Calculated properties

We ran rev-vdW-DF2 on the reaction Rh(C2H4)2(acac)* → Rh(C2H4)(acac)* + C2H4* on Rh(111) precovered with 10.2 H per nm² (1.57 nm² cell, acac: acetylacetonate) (remark: this method missed its lab check on clean surfaces' barriers; DFT didn't follow the whole path) and found that its barrier height from the adsorbed reactant to the transition state is 0.54 eV and its energy of the activated complex relative to the reactant in the gas phase is -1.57 eV.